First-principles data

formula	space group	method	mean interband ε2 from 800 to 2500 nm
Sr-Au-Bi compound SrAu3Bi3	P6_3/m	r²SCAN+rVV10	43